Computed values

Q: What does HSE06 give for B2AsSb in P-4m2?
A: The calculated band gap is 1.43 eV.